Q: What does r2SCAN give for a Ga atom (neighbours O at 1.88, 1.89, 1.95, 1.99 and 2.09 Å; nearest metal Zn at 3.08 Å; 2.48 Å from the defect) at interstitial H (charge +1; as a hydroxyl; nearest metals Ga at 2.4 Å, Ga at 2.5 Å, Zn at 2.7 Å, Ga at 3.0 Å and Ga at 3.1 Å) in amorphous-phase InGaZnO4 (remark: not checked against measurements; a learned potential made the glass; without the cell's charged background, about 0.2 eV higher per unit of positive charge; with the core hole its sign may differ)?
A: The initial-state Ga 1s binding-energy shift (relative to its element's mean in the defect-free film) is 0.42 eV and the initial-state Ga 1s binding-energy shift (relative to the same atom without the defect) is 0.46 eV.